Simulation summary

Si2CGe (P63mc), (10-10) surface, 8.8 Å film | SevenNet-0 (machine-learned potential) | γ_surf: 0.45 J/m²
tetragonal Zr2N (P42/mnm, tetragonal), (001) surface plane, t_film = 6.6 Å | DFT-LDA | work function φ: 2.72 eV
trigonal Cu2Pt3Co (P3m1, trigonal) | GGA-PBEsol | unit-cell parameter a: 2.681 Å | c-axis lattice parameter: 12.84 Å
SnGe (P3m1), Mn substituting for Sn (site 3 of 4), 1 in 16 | rev-vdW-DF2 (remark: doubtful: the moment doesn't fit the electron count, so bands are partly filled on this k-mesh) | total magnetic moment per cell: 4.555 Bohr magnetons | maximum atom-resolved spin moment: 3.671 Bohr magnetons
rhombohedral GaScO3 (R3c, rhombohedral), tin-on-scandium substitution, 12.5% Sn doping | GGA-PBEsol | unit-cell parameter a: 5.195 Å | c-axis lattice parameter: 13.76 Å | ⟨d⟩ from the doped site to its 6 NNs: 2.183 Å | change in cell volume per atom: 1.400 %
cubic palladium monosilicide (P213, cubic), (001) surface plane, t_film = 7.3 Å | GGA-PBE | γ_surf: 0.58 J/m²
alpha-stannous oxide (P4/nmm, tetragonal), sheet, 2L | PBE+D3(BJ) | valence band maximum below the vacuum level: 4.52 eV [experiment: SnO (P4/nmm): ionisation energy 4.65 eV (film, p-type, measured in air, photoelectron spectroscopy in air)]
monoclinic BaSeS (Cc, monoclinic), (010) surface plane, t_film = 4.8 Å | GGA-PBEsol | calculated energy band gap: 1.67 eV